the NH3-facilitated splitting of the Si–N linkage of Si(NHSiH3)(NH2)2-NH2 (a molecular model of silicon nitride) by water in aqueous media (3 further explicit waters, etchant at 1 mol/L, associative path) was studied in PBE0-D3(BJ)/SMD//B3LYP-D4 (remark: this method missed its lab check; the change with temperature is unreliable; ωB97M-V's Si-N barriers are far below those from measured etch rates), where its log10 of the reaction rate per bond in 1/s from the Eyring equation at 80 °C with 1 M etchant equals 2.4.
the aqueous oxidation of the Ge-Ge bond of GeH2(GeH3)-GeH3 (a cluster model of germanium) by HOCl (3 further explicit waters, etchant at 1 mol/L, one-step oxidation) was studied in PBE0-D3(BJ)/SMD//B3LYP-D4 (remark: this method missed its lab check; the change with temperature is unreliable; B3LYP-D4 and ωB97M-V disagree, so the saddle may be misplaced; only the oxidant's O transfer was searched, and its Cl transfer may be much faster; ωB97M-V's barriers for Ge and SiGe are far above those from measured etch rates), where its log10 of the reaction rate per bond in 1/s from the Eyring equation at 80 °C with 1 M etchant equals -5.8.
Within PBE0-D3(BJ)/SMD//B3LYP-D4, H3PO4-mediated Si–O bond scission in the SiO2 model cluster SiF3-OSiH3 in water (1 further explicit water, etchant at 1 mol/L, associative path) (remark: this method missed its lab check; the change with temperature is unreliable) is found to have a log10 of the reaction rate per bond in 1/s from the Eyring equation at 80 °C with 1 M etchant of 1.9 and a log10 of the reaction rate per bond in 1/s from the Eyring equation at 160 °C with 1 M etchant of 2.1.
Sc-N bond breaking by OH⁻(aq) in ScN modeled as a Sc(OH)F(H2O)-NHSc(OH)2(H2O) cluster (3 further explicit waters, etchant at 1 mol/L, hydrolysis) was studied in PBE0-D3(BJ)/SMD//B3LYP-D4 (remark: this method missed its lab check; the change with temperature is unreliable; the metal has fewer neighbors than in many solids, so may react far more easily than its film; the metal may hold too few waters; ωB97M-V's barriers on metals are below measured ones; forms with a further bridge, which can be much lower, were left out), where its log10 of the reaction rate per bond in 1/s from the Eyring equation at 80 °C with 1 M etchant equals 5.7.
the aqueous cleavage of the In-N bond of InCl2(H2O)-NHIn(OH)2(H2O) (a cluster model of InN) by OH⁻ (3 further explicit waters, etchant at 1 mol/L, hydrolysis) was studied in LC-ωPBE-D3(BJ)/SMD//B3LYP-D4 (remark: this method missed its lab check; the change with temperature is unreliable; the metal has fewer neighbors than in many solids, so may react far more easily than its film; the metal may hold too few waters; ωB97M-V's barriers on metals are below measured ones; forms with a further bridge, which can be much lower, were left out), where its log10 of the reaction rate per bond in 1/s from the Eyring equation at 80 °C with 1 M etchant equals 3.9.
F⁻-mediated splitting of Sc(OH)2(H2O)-OSc(OH)2(H2O) (Sc2O3 model cluster) at its Sc–O bond under aqueous conditions (3 further explicit waters, etchant at 1 mol/L, a path on which the metal first binds the new group) was studied in LC-ωPBE-D3(BJ)/SMD//B3LYP-D4 (remark: this method missed its lab check; the change with temperature is unreliable; the metal has fewer neighbors than in many solids, so may react far more easily than its film; the metal may hold too few waters; ωB97M-V's barriers on metals are below measured ones; forms with a further bridge, which can be much lower, were left out), where its log10 of the reaction rate per bond in 1/s from the Eyring equation at 80 °C with 1 M etchant equals 8.5.
NH3-promoted hydrolytic Ge-H bond rupture in the GeH(SiH3)2-H cluster of SiGe in water (3 further explicit waters, etchant at 1 mol/L, direct path with no adduct) was studied in ωB97M-V/C-PCM//B3LYP-D4 (remark: this method missed its lab check; the change with temperature is unreliable; ωB97M-V's barriers for Ge and SiGe are far above those from measured etch rates), where its log10 of the reaction rate per bond in 1/s from the Eyring equation at 80 °C with 1 M etchant equals -10.8.
the aqueous cleavage of the Si-F bond of Si(SiH3)3-F (a cluster model of silicon after a halogen's etch) by acid hydrolysis with H3O⁺ (2 further explicit waters, etchant at 1 mol/L, direct path with no adduct) was studied in ωB97M-V/C-PCM//B3LYP-D4 (remark: this method missed its lab check; the change with temperature is unreliable; probably too high, as the hydronium must stay beside the bond), where its log10 of the reaction rate per bond in 1/s from the Eyring equation at 80 °C with 1 M etchant equals -0.7 and its log10 of the reaction rate per bond in 1/s from the Eyring equation at 160 °C with 1 M etchant equals 0.3.
the aqueous cleavage of the Si-O bond of SiF-O at a bridgehead of the cage Si(OSiH2O)3SiH (a cluster model of SiO2) by H3PO4 (3 further explicit waters, etchant at 1 mol/L, associative path) was studied in ωB97M-V/C-PCM//B3LYP-D4 (remark: this method missed its lab check; the change with temperature is unreliable), where its log10 of the reaction rate per bond in 1/s from the Eyring equation at 80 °C with 1 M etchant equals 0.9 and its log10 of the reaction rate per bond in 1/s from the Eyring equation at 160 °C with 1 M etchant equals 1.0.
the oxidation of the Si-Si bond in the silicon cluster model SiH(SiH3)2-SiH3 by H2O2 in aqueous solution (2 further explicit waters, etchant at 1 mol/L, multistep oxidation) was studied in ωB97M-V/C-PCM//B3LYP-D4 (remark: this method missed its lab check; the change with temperature is unreliable), where its log10 of the reaction rate per bond in 1/s from the Eyring equation at 80 °C with 1 M etchant equals -9.3.
Within LC-ωPBE-D3(BJ)/SMD//B3LYP-D4, the aqueous cleavage of the Si-N bond of SiF3-NHSi(NH2)3 (a cluster model of silicon nitride) by HF (3 further explicit waters, etchant at 1 mol/L, associative path) (remark: this method missed its lab check; the change with temperature is unreliable; another path, with a much lower barrier, may be taken instead; ωB97M-V's Si-N barriers are far below those from measured etch rates) is found to have a log10 of the reaction rate per bond in 1/s from the Eyring equation at 80 °C with 1 M etchant of 6.0.
Within LC-ωPBE-D3(BJ)/SMD//B3LYP-D4, Si-H bond cleavage in Si(SiH3)(SnH3)(OH)-H (SiGeSn cluster model) by aqueous HF2⁻ (3 further explicit waters, etchant at 1 mol/L, associative path) (remark: this method missed its lab check; the change with temperature is unreliable) is found to have a log10 of the reaction rate per bond in 1/s from the Eyring equation at 80 °C with 1 M etchant of 1.5.
the aqueous cleavage of the Si-N bond of Si(OH)3-NHSiH3 (a cluster model of silicon nitride) by HF2⁻ (no further explicit waters, etchant at 1 mol/L, associative path) was studied in r2SCAN-D4/SMD//B3LYP-D4 (remark: this method missed its lab check; the change with temperature is unreliable; with so few waters the barrier may be far off; ωB97M-V's Si-N barriers are far below those from measured etch rates), where its log10 of the reaction rate per bond in 1/s from the Eyring equation at 80 °C with 1 M etchant equals 6.5.
aqueous OH⁻ scission of the corner Si-C bond of Si(OH)-CH2 in the Si4(CH2)6 cage cluster (other corners H-terminated), modelling SiC (3 further explicit waters, etchant at 1 mol/L, associative path) was studied in LC-ωPBE-D3(BJ)/SMD//B3LYP-D4 (remark: this method missed its lab check; the change with temperature is unreliable), where its log10 of the reaction rate per bond in 1/s from the Eyring equation at 80 °C with 1 M etchant equals -10.0.
the hydrolysis of the Si-Si bond in Si(SiH3)F2-SiH3 (a cluster model of silicon) in aqueous solution (6 further explicit waters, in pure water, associative path) was studied in ωB97M-V/C-PCM//B3LYP-D4 (remark: this method missed its lab check; the change with temperature is unreliable), where its log10 k (Eyring, per bond, k in s⁻¹, 80 °C, pure water) equals -0.3 and its log10 k (Eyring, per bond, k in s⁻¹, 160 °C, pure water) equals 0.4.
Within PBE0-D3(BJ)/SMD//B3LYP-D4, the aqueous cleavage of the Si-Ge bond of Si(OH)-Ge at a corner of a ten-atom cage cut from silicon and capped with H, as on a (111) face, with Si elsewhere (a cluster model of SiGe) by F⁻ (3 further explicit waters, etchant at 1 mol/L, associative path) (remark: this method missed its lab check; the change with temperature is unreliable; ωB97M-V's barriers for Ge and SiGe are far above those from measured etch rates) is found to have a log10 of the reaction rate per bond in 1/s from the Eyring equation at 80 °C with 1 M etchant of 2.4.
the aqueous cleavage of the Ge-Ge bond of Ge(OH)2-Ge on an edge of a ten-atom cage cut from germanium and capped with H, as on a (100) face (a cluster model of germanium) by F⁻ (3 further explicit waters, etchant at 1 mol/L, associative path) was studied in ωB97M-V/C-PCM//B3LYP-D4 (remark: this method missed its lab check; the change with temperature is unreliable; ωB97M-V's barriers for Ge and SiGe are far above those from measured etch rates), where its log10 of the reaction rate per bond in 1/s from the Eyring equation at 80 °C with 1 M etchant equals -4.5.
Within r2SCAN-D4/SMD//B3LYP-D4, Si-O cleavage by aqueous HF/H3PO4 in a Si(OSiH3)(OH)F-OSiH3 cluster representing SiO2 (3 further explicit waters, etchant at 1 mol/L, its parts already together, associative path) (remark: this method missed its lab check; the change with temperature is unreliable) is found to have a decadic logarithm of the Eyring–Polanyi rate per bond in s⁻¹ at 80 °C with the pre-formed etchant complex at 1 mol dm⁻³ of 6.1 and a decadic logarithm of the Eyring–Polanyi rate per bond in s⁻¹ at 160 °C with the pre-formed etchant complex at 1 mol dm⁻³ of 5.5.
Within r2SCAN-D4/SMD//B3LYP-D4, Si–O bond cleavage in the low-k organosilicate cluster model Si(CH3)2(OH)–OSiH3 by HF2⁻ with NH4⁺ in aqueous solution (3 further explicit waters, etchant at 1 mol/L, its parts already together, associative path) (remark: this method missed its lab check; the change with temperature is unreliable) is found to have a decadic logarithm of the Eyring–Polanyi rate per bond in s⁻¹ at 80 °C with the pre-formed etchant complex at 1 mol dm⁻³ of 0.9.
Within ωB97M-V/C-PCM//B3LYP-D4, the reaction of H3O⁺(aq) with the V2O5 model cluster VO(OH)2-OVO(OH)2 that hydrolyzes the V–O bond (3 further explicit waters, etchant at 1 mol/L, hydrolysis) (remark: this method missed its lab check; the metal has fewer neighbors than in many solids, so may react far more easily than its film; the metal may hold too few waters; ωB97M-V's barriers on metals are below measured ones; forms with a further bridge, which can be much lower, were left out) is found to have a log10 of the reaction rate per bond in 1/s from the Eyring equation at 25 °C with 1 M etchant of -1.0.
Within PBE0-D3(BJ)/SMD//B3LYP-D4, the aqueous-phase reaction InCl2(H2O)-NHIn(OH)2(H2O) + H2O2 breaking the In-N bond but not the O-O bond of H2O2 (cluster model of InN) (3 further explicit waters, etchant at 1 mol/L, a path on which the metal first binds the new group) (remark: this method missed its lab check; the change with temperature is unreliable; the metal has fewer neighbors than in many solids, so may react far more easily than its film; the metal may hold too few waters; ωB97M-V's barriers on metals are below measured ones; forms with a further bridge, which can be much lower, were left out) is found to have a log10 of the reaction rate per bond in 1/s from the Eyring equation at 80 °C with 1 M etchant of 3.1.
the aqueous cleavage of the Sn-O bond of Sn(CH3)(OH)2-OSn(OH)2CH3 (a cluster model of a tin-oxo resist) by HO2⁻ (keeping its O-O bond) (3 further explicit waters, etchant at 1 mol/L, a path on which the metal first binds the new group) was studied in r2SCAN-D4/SMD//B3LYP-D4 (remark: this method missed its lab check; the change with temperature is unreliable; a lower path may exist; the metal has fewer neighbors than in many solids, so may react far more easily than its film; the metal may hold too few waters; ωB97M-V's barriers on metals are below measured ones; forms with a further bridge, which can be much lower, were left out), where its log10 of the reaction rate per bond in 1/s from the Eyring equation at 80 °C with 1 M etchant equals 9.2.
Within LC-ωPBE-D3(BJ)/SMD//B3LYP-D4, aqueous Si-Si bond cleavage of SiH(OH)-Si by HF plus H3O⁺, ten-atom silicon cage capped with H, edge site, as on the (100) face (cluster model) (3 further explicit waters, etchant at 1 mol/L, its parts already together, associative path) (remark: this method missed its lab check; the change with temperature is unreliable) is found to have a decadic logarithm of the Eyring–Polanyi rate per bond in s⁻¹ at 80 °C with the pre-formed etchant complex at 1 mol dm⁻³ of -6.5.
the H3PO4-assisted Ge-Si hydrolysis step in aqueous etching of SiGe (modeled by the GeH2(OH)-SiH3 cluster) (3 further explicit waters, etchant at 1 mol/L, direct path with no adduct) was studied in ωB97M-V/C-PCM//B3LYP-D4 (remark: this method missed its lab check; the change with temperature is unreliable; ωB97M-V's barriers for Ge and SiGe are far above those from measured etch rates), where its log10 of the reaction rate per bond in 1/s from the Eyring equation at 80 °C with 1 M etchant equals -16.7 and its log10 of the reaction rate per bond in 1/s from the Eyring equation at 160 °C with 1 M etchant equals -13.2.
the aqueous oxidation of the Ge-Ge bond of Ge(SiH3)2(OH)-GeH3 (a cluster model of SiGe) by peracetic acid (3 further explicit waters, etchant at 1 mol/L, one-step oxidation) was studied in ωB97M-V/SMD//B3LYP-D4 (remark: this method missed its lab check; ωB97M-V's barriers for Ge and SiGe are far above those from measured etch rates), where its log10 of the reaction rate per bond in 1/s from the Eyring equation at 25 °C with 1 M etchant equals -8.9 and its log10 of the dilute-limit bimolecular TST rate constant per bond in M⁻¹ s⁻¹ at 25 °C equals -8.9.
Within LC-ωPBE-D3(BJ)/SMD//B3LYP-D4, the aqueous cleavage of the Cd-S bond of Cd(OH)(H2O)2-SH (a cluster model of CdS) by HF (3 further explicit waters, etchant at 1 mol/L, a path on which the metal first binds the new group) (remark: this method missed its lab check; the change with temperature is unreliable; the metal has fewer neighbors than in many solids, so may react far more easily than its film; the metal may hold too few waters; ωB97M-V's barriers on metals are below measured ones) is found to have a log10 of the reaction rate per bond in 1/s from the Eyring equation at 80 °C with 1 M etchant of 3.2.
Within ωB97M-V/C-PCM//B3LYP-D4, HF-mediated In–O bond scission in the In2O3 model cluster In(OH)2(H2O)-OIn(OH)2(H2O) in water (3 further explicit waters, etchant at 1 mol/L, a path on which the metal first binds the new group) (remark: this method missed its lab check; the change with temperature is unreliable; the metal has fewer neighbors than in many solids, so may react far more easily than its film; the metal may hold too few waters; ωB97M-V's barriers on metals are below measured ones; forms with a further bridge, which can be much lower, were left out) is found to have a log10 of the reaction rate per bond in 1/s from the Eyring equation at 80 °C with 1 M etchant of 6.4.
Si–Si bond oxidation in Si(OH)3-SiH2F (Si cluster model) by aqueous HO2⁻ (3 further explicit waters, etchant at 1 mol/L, multistep oxidation) was studied in ωB97M-V/C-PCM//B3LYP-D4 (remark: this method missed its lab check; the change with temperature is unreliable), where its log10 of the reaction rate per bond in 1/s from the Eyring equation at 80 °C with 1 M etchant equals 7.8.
the Si-Si bond-breaking attack of OH⁻(aq) on the Si(SiH3)F2-SiH3 cluster model of silicon (2 further explicit waters, etchant at 1 mol/L, associative path) was studied in PBE0-D3(BJ)/SMD//B3LYP-D4 (remark: this method missed its lab check; the change with temperature is unreliable), where its log10 of the reaction rate per bond in 1/s from the Eyring equation at 80 °C with 1 M etchant equals 6.0.
Within LC-ωPBE-D3(BJ)/SMD//B3LYP-D4, the aqueous oxidation of the Si-H bond of Si-H on the dimer of a nine-atom cage cut from Si(100) and capped with H (a cluster model of silicon) by H2O2 with F⁻ (3 further explicit waters, etchant at 1 mol/L, its parts already together, multistep oxidation) (remark: this method missed its lab check; the change with temperature is unreliable) is found to have a decadic logarithm of the Eyring–Polanyi rate per bond in s⁻¹ at 80 °C with the pre-formed etchant complex at 1 mol dm⁻³ of -11.5.
the aqueous cleavage of the Ge-H bond of Ge(SiH3)3-H (a cluster model of SiGe) by F⁻ with NH4⁺ (3 further explicit waters, etchant at 1 mol/L, its parts already together, direct path with no adduct) was studied in LC-ωPBE-D3(BJ)/SMD//B3LYP-D4 (remark: this method missed its lab check; the change with temperature is unreliable; ωB97M-V's barriers for Ge and SiGe are far above those from measured etch rates), where its decadic logarithm of the Eyring–Polanyi rate per bond in s⁻¹ at 80 °C with the pre-formed etchant complex at 1 mol dm⁻³ equals -12.1.
the aqueous cleavage of the Si-Ge bond of SiHF2-GeH3 (a cluster model of SiGe) by F⁻ (3 further explicit waters, etchant at 1 mol/L, associative path) was studied in r2SCAN-D4/SMD//B3LYP-D4 (remark: this method missed its lab check; the change with temperature is unreliable; ωB97M-V's barriers for Ge and SiGe are far above those from measured etch rates), where its log10 of the reaction rate per bond in 1/s from the Eyring equation at 80 °C with 1 M etchant equals 6.6.